Computed values

* Bi3SbTe6 (P1), arsenic on the tellurium site (As_Te) (site 1 of 6), 1 in 18: PBE+D3(BJ) (remark: doubtful) substitutional energy 0.86 eV
* ordered Hf0.5Ti0.5Si2 (F222), (110) facet, 6.4 Å film: DFT (PBE) surface energy γ 2.06 J/m²
* ordered WS1.5Se0.5 (C2/m), 2D form, 2 layers: CHGNet 0.3.0+D3(BJ) (machine-learned potential) energy of cleavage 0.51 J/m²
* W2Mo2Se7Te (P3m1), Bi substituting for Mo (next to 6 Se), 1 in 6: PBE+D3(BJ) (remark: doubtful) net μ_spin per cell 0.375 μ_B, maximum local spin moment 0.148 μ_B